Simulation summary

harmonic transition-state theory on rev-vdW-DF2 run on loss of one F atom from adsorbed CF2C(O)O to the Ir(100) surface, leaving CFC(O)O* and F* (remark: this method missed its lab check on barriers) finished: log10 of the forward rate constant in s⁻¹ at 200 °C = 7.2, log10 of the forward rate constant in s⁻¹ at 300 °C = 8.3, log10 of the forward rate constant in s⁻¹ at 400 °C = 9.2, log10 kb (s⁻¹ per site, unit coverages) at 300 °C = 2.4
harmonic transition-state theory on optB88-vdW//rev-vdW-DF2 run on reaction Rh(EtCp)(cod)* → Rh(cyclo[CCH2CH2CHCHCH2CH2CH])(EtCp)* + H* on Rh(211) precovered with 1.1 (EtCp) per nm², 1.78 nm² cell, cod: 1,5-cyclooctadiene (remark: the same calculation in rev-vdW-DF2 missed its lab check on clean surfaces' barriers; an adsorbate's ring lies on the surface, and has nearly left its metal; DFT didn't follow the whole path; may be too fast, as any rise to the separated fragments isn't counted) finished: log10 of the forward rate constant in s⁻¹ at 200 °C = 7.3, log10 of the forward rate constant in s⁻¹ at 300 °C = 8.1, log10 of the forward rate constant in s⁻¹ at 400 °C = 8.7
harmonic transition-state theory on optB88-vdW//rev-vdW-DF2 run on I elimination from adsorbed cyclo[C(CH2CH3)(SiI3)CHCHCHCH] to cyclo[C(CH2CH3)(SiI2)CHCHCHCH]* and I* on the NiSi(010) surface terminated by both Ni and Si (axes b < a < c) (remark: the same calculation in rev-vdW-DF2 missed its lab check on barriers; the surface itself rearranges; further bonds break past the saddle) finished: log10 of the forward rate constant in s⁻¹ at 200 °C = 8.6, log10 of the forward rate constant in s⁻¹ at 300 °C = 9.5, log10 of the forward rate constant in s⁻¹ at 400 °C = 10.1, log10 kb (s⁻¹ per site, unit coverages) at 300 °C = -7.0, log10 of the fraction of gas-phase collisions with the surface that lead to reaction at 300 °C = 0.0
harmonic transition-state theory on r²SCAN+rVV10//rev-vdW-DF2 run on reaction Ru(dmbd)(CO)3* → Ru(dmbd)(CO)2* + CO* on Ru(10-15), dmbd: 2,3-dimethylbutadiene (remark: the same calculation in rev-vdW-DF2 missed its lab check on barriers; an earlier saddle may be higher; it probably has a faster way to split) finished: log10 of the forward rate constant in s⁻¹ at 200 °C = 13.0, log10 of the forward rate constant in s⁻¹ at 300 °C = 12.9, log10 of the forward rate constant in s⁻¹ at 400 °C = 12.8
harmonic transition-state theory on RPBE//rev-vdW-DF2 run on Hf(NH2)F* + H* → Hf(NH2)* + HF* on HfN(100) (Hf/N termination) (remark: freeing the products takes more than this barrier; the path's real top is probably higher; only an estimate, as no saddle converged; a reactant or product has no intact minimum) finished: log10 of the forward rate constant in site⁻¹ s⁻¹ at 200 °C and unit coverages = -18.2, log10 of the forward rate constant in site⁻¹ s⁻¹ at 300 °C and unit coverages = -12.5, log10 of the forward rate constant in site⁻¹ s⁻¹ at 400 °C and unit coverages = -8.5
harmonic transition-state theory on rev-vdW-DF2 run on reaction Al(C2H5)(Cp)* → Al(C2H5)* + (Cp)* on Al-terminated D023-ZrAl3(110) (remark: this method missed its lab check on barriers; no saddle, as the path falls straight to the products) finished: log10 of the forward rate constant in s⁻¹ at 200 °C = 13.0, log10 of the forward rate constant in s⁻¹ at 300 °C = 13.1, log10 of the forward rate constant in s⁻¹ at 400 °C = 13.1, log10 kb (s⁻¹ per site, unit coverages) at 300 °C = 10.2
harmonic transition-state theory on r²SCAN+rVV10//rev-vdW-DF2 run on the reaction HCHO* → HCO* + H* on Si/Ti-terminated C54-TiSi2(131) (axes a < b < c) (remark: the same calculation in rev-vdW-DF2 missed its lab check on barriers) finished: log10 of the forward rate constant in s⁻¹ at 200 °C = 5.5, log10 of the forward rate constant in s⁻¹ at 300 °C = 6.8, log10 of the forward rate constant in s⁻¹ at 400 °C = 7.7, log10 kb (s⁻¹ per site, unit coverages) at 300 °C = 7.0, log10 of the fraction of gas-phase collisions with the surface that lead to reaction at 300 °C = 0.0
harmonic transition-state theory on rev-vdW-DF2 run on SiClN(CH3)2* decomposition to N(CH3)2* and SiCl* over the Si-terminated (210) facet of HfSi (lattice parameters ordered b < c < a) (remark: this method missed its lab check on barriers) finished: log10 of the forward rate constant in s⁻¹ at 200 °C = 4.9, log10 of the forward rate constant in s⁻¹ at 300 °C = 6.5, log10 of the forward rate constant in s⁻¹ at 400 °C = 7.6, log10 kb (s⁻¹ per site, unit coverages) at 300 °C = 8.9